formula & symmetry & functional & bulk modulus [GPa] \\
\hline
Hf$_{2}$IrO$_{8}$V & Cmm2, no. 35 & DFT-PBEsol & 242 \\
MoSe$_{2}$Te$_{2}$Ti & P2/m, no. 10 & r2SCAN+rVV10 & 37 \\
ordered Hg$_{0.25}$Mg$_{0.75}$S$_{0.75}$Se$_{0.25}$ & R3m, no. 160 & DFT-PBEsol & 55 \\
AlC$_{2}$Nb$_{4}$Zn & P$\bar{6}$m2, no. 187 & DFT-PBEsol & 176 \\
NaGeP & R3m & vdW-DF & 35 \\
ordered In$_{0.2}$Ga$_{0.6}$Al$_{0.2}$Sb & R3m, no. 160 & PET-OMAD-S (machine-learned potential) & 47 \\
TiMnPb & P63/mmc & MACE-MPA-0 (machine-learned potential) & 86 \\
Y3S2 & R-3m & DFT-PBEsol & 77 \\
WVS3Se & P3m1 & rVV10 & 54 \\
NbV2Si & Ama2 & DFT-PBEsol & 200 \\
Nb$_{2}$NiRu & P4/mmm, no. 123 & hybrid DFT (HSE06) & 230 \\
MgS$_{4}$Se$_{2}$Zn$_{5}$ & P3m1, no. 156 & DFT-PBEsol & 69 \\
PtS$_{3}$TeV & P3m1, no. 156 & rVV10 & 42 \\
SrMg5Sb4 & P-3m1 & PET-OMat-S+D3(BJ) (machine-learned potential) & 45 \\
CoGe$_{3}$Y$_{2}$ & Cm, no. 8 & PET-OMat-S (machine-learned potential) & 85 \\
MgScIrNi & F-43m & DFT (r2SCAN) & 137 \\
Hf6C & P-31m & PET-MAD-S 1.6 (machine-learned potential) & 101 \\
Pb$_{4}$PdPt & P4/mmm, no. 123 & HISS & 76 \\
CuIrTi$_{4}$ & P4/mmm, no. 123 & DFT-PBEsol & 160 \\
Al$_{2}$MgTe$_{4}$ & I$\bar{4}$, no. 82 & DFT-PBEsol & 29 \\
ordered Zr$_{0.5}$Ti$_{0.5}$GeSi & C2, no. 5 & DFT-PBEsol & 134 \\
Cu$_{2}$PbS$_{4}$Zn & I$\bar{4}$2m, no. 121 & PET-OMAD-S (machine-learned potential) & 69 \\
Cs$_{2}$F$_{6}$Hf & Fm$\bar{3}$m, no. 225 & DFT-PBEsol & 14 \\
WReS$_3$Te & P3m1, No. 156 & rVV10 & 53 \\